Calculated properties

Q: What does PET-OMat-S (machine-learned potential) give for the point defect Si_As (4-fold site) in As2Mg4P2Pb (P4/mmm, no. 123) (1-in-8 replacement)?
A: The energy of substitution is 1.01 eV.

Task: estimate the HSE06 result for the F2O2Rb (100) surface (C2/m, no. 12) (slab thickness = 13.3 Å).
Answer: calculated E_gap 0.00 eV

Q: What does SevenNet-0 (machine-learned potential) give for a neutral Sn vacancy (site 4 of 4) in Sn4SiGe3 (Pmm2) (32-atom cell, from the pure elements)?
A: The defect formation energy is 0.22 eV.

Q: What does HSE12s give for the (10-10) surface of Sc4RhPt2Zn (R-3m) (6.6 Å film)?
A: The workfunction is 3.36 eV.

Q: What does PET-OMAD-S (machine-learned potential) give for the point defect Ag_Rh in RhSi2Y2 (C2/m, no. 12) (1-in-6 replacement)?
A: The energy of substitution is 1.69 eV.

Q: What does HSE06 give for the neutral point defect V_Al (next to 3 Al and 7 Mg) in Al5BaMg7 (Cm, no. 8) (26-atom cell, chemical potentials of the pure elements) (remark: doubtful: it includes the strain energy of another functional's geometry)?
A: The defect formation energy is 0.73 eV.

Task: estimate the TM result for the neutral point defect H_i in CaCu4Mg8 (C2/m, no. 12) (26-atom cell, chemical potentials of the pure elements) (remark: doubtful: it includes the strain energy of another functional's geometry).
Answer: defect formation energy -0.38 eV

Task: estimate the r2SCAN result for the neutral point defect V_Pd (site 5 of 5) in AuIn3Pd12 (P4/mmm, no. 123) (supercell of 32 atoms).
Answer: electronic DOS in a window of about ±0.4 eV centered on the Fermi energy 0.721 states/eV per atom

Task: estimate the PBEsol result for the point defect Nb_Mo in dimolybdenum carbide (P-31m, no. 162) (1-in-18 replacement).
Answer: lattice constant a 5.192 Å, unit cell dimension c 4.742 Å, average bond length at the dopant site (3 nearest neighbors) 2.138 Å and atomic volume change ΔΩ/Ω0 0.602 %

Q: What does r²SCANh give for Ga6Al2P7Sb (P1)?
A: The calculated max. energy gap near EF is 1.579 eV and the calculated energy separation between the highest filled and lowest empty states is 1.579 eV.

Task: estimate the PBEsol result for Ni2Pd (P-3m1, no. 164).
Answer: mean atomic volume 12.0 Å³ per atom

Q: What does GW (G₀W₀@r²SCAN) give for Fe substituting for Mn in Cs2LiMnO4 (Cmc21) (1 in 4)?
A: The calculated max. energy gap near EF is 3.215 eV and the calculated energy separation between the highest filled and lowest empty states is 3.215 eV.

Task: estimate the SevenNet-0 (machine-learned potential) result for Sn5Sr3 (Cmcm, no. 63).
Answer: heat of formation -0.61 eV per atom

Q: What does HSE06+D3(BJ) give for the point defect Cl_S (site 3 of 3) in ordered W0.5Mo0.5S1.5Se0.5 (Pmc2_1, no. 26) (1-in-12 replacement) (remark: doubtful: it includes the strain energy of another functional's geometry)?
A: The energy of substitution is 1.63 eV.

Q: What does r2SCAN give for ordered Zr0.875Ti0.125N (P4/mmm, no. 123)?
A: The lattice constant a is 6.434 Å and the unit cell dimension c is 4.554 Å.

Q: What does r2SCAN give for S substituting for O (next to 1 Mg and 2 Ni) in Mg2Ni3O8 (C2/m) (1 in 16) (remark: doubtful)?
A: The M_tot per cell is 0.000 μ_B.

Q: What does rev-vdW-DF2 give for Nb2SSiTe (P3m1, no. 156)?
A: The electronic DOS in a window of about ±0.4 eV centered on the Fermi energy is 0.404 states/eV per atom.

Q: What does r²SCAN+rVV10 give for a neutral Al-on-Pt antisite in RuCo2PtAl4 (R-3m) (32-atom cell, from the pure elements)?
A: The defect formation energy is 2.36 eV.

Task: estimate the LC-ωPBE result for a neutral Bi-on-Se antisite (site 2 of 2) in HBiSe2O6 (Cmc21) (60-atom cell).
Answer: calculated energy separation between the highest filled and lowest empty states 5.741 eV, M_tot per cell 1 μ_B and largest single-site spin moment (m_max) 0.202 μ_B

Q: What does r2SCAN give for La3Li4O8Sb (I4mm, no. 107)?
A: The hole effective mass mh* harmonically averaged over directions is 0.195 mₑ.

Task: estimate the HSE06 result for the (11-20) surface of RuIrPd (P3m1) (5.4 Å film) (remark: doubtful: it includes the strain energy of another functional's geometry).
Answer: surface energy γ 2.71 J/m2

Q: What does PBEsol give for the (110) surface of PdCd (P4/mmm) (4.2 Å film)?
A: The electronic DOS in a window of about ±0.2 eV centered on the Fermi energy is 0.377 states/eV per atom.

Q: What does HSE06 give for the GeSi3VW (110) surface (P4mm, no. 99) (slab thickness = 11.3 Å)?
A: The electronic DOS in a window of about ±0.2 eV centered on the Fermi energy is 0.416 states/eV per atom.

Q: What does r2SCAN give for the InMg2PtSr (100) surface (I4mm, no. 107) (slab thickness = 10.9 Å)?
A: The calculated E_gap is 0.00 eV.